Calculated properties

Crystal, Theory, Remark, Result
interface between a-GeSiO4 and GaN, r2SCAN with hybrid band edges, a learned potential made the glass, valence band discontinuity ΔEv (positive if higher in GaN) 2.987 eV
AlW on an a-SiO2 substrate, r2SCAN with HSE06 band edges, a learned potential made the glass; doubtful, hole Schottky barrier 5.254 eV